Simulation summary

At the r2SCAN level, MnPd₂Au₉ (P4/mmm) shows a net magnetic moment of 0.39 μB/atom.